Calculations on Hf substituting for Y in MgYScAl [F-43m] (1 in 8) with r2SCAN meta-GGA yield a unit cell dimension a of 7.109 angstrom, an average bond length at the dopant site (8 nearest neighbors) of 2.996 angstrom and a volumetric strain based on volume per atom of -1.674 %.